First-principles data

1. α-cristobalite SiO2(101) with a single-silanol density of 4.9 nm⁻², band of the bend of OH bonded to Si (one mode per cell) at the reacting site before the step O-HfCl(OH)2* + H2O → O-Hf(OH)3* + HCl (earlier: HfCl4 binds at O-H and loses Cl as HCl, then H2O replaces the grafted group's Cl with OH, releasing HCl (twice)), computational cell 1.6 nm² in area: r2SCAN+rVV10 contrib. of named motion to band 77 %